DFT results

compound; space group; case; method; remark; result
barium bromochloride; No. 129; -; r2SCAN meta-GGA; -; magnetic moment per atom 0.0 μ_B/atom
SmPtSi3; No. 107; -; r2SCAN meta-GGA; 4f moments left out; magnetic moment per atom 0.0 μ_B/atom
ZrBiH; No. 129; -; r2SCAN+rVV10; -; "crystal density 9.47 g/cc; energy relative to competing phases 23 meV atom⁻¹; E_coh 4.12 eV/atom; DOS(E_F) 0.17 per eV per atom"
SrAs4; No. 92; H in an interstitial position; r2SCAN, against HSE06's band edges; -; "donor energy level below the bottom of the conduction band 0.68 eV; H_i acceptor level above the VBM 0.92 eV; depth of the defect's deepest level from the nearer band edge 0.68 eV"